{"formula": "InAl₄NP₄", "sg": "R3m, #160", "xc": "GFN1-xTB (tight binding)", "volume per atom [A^3/atom]": 20.8}